crystal & case & theory & remark & principal ¹³C hyperfine value (smallest in size) [MHz] & principal ¹³C hyperfine value (middle in size) [MHz] & principal ¹³C hyperfine value (largest in size) [MHz] & core-polarization part of the isotropic ¹³C hyperfine coupling [MHz] \\
\hline
diamond (carbon) & Se$_{\mathrm{C}}$ defect, charge -1, spin 1/2, about Cs symmetry, nucleus: C with 4 C at 1.53 to 1.59 Å, 2.7 Å from the atom with the most spin, mean of 2 alike & HSE06 & this charge is never the stable one; probably depends on the cell's size & 70.9 & 71.5 & 72.4 & 1.60 \\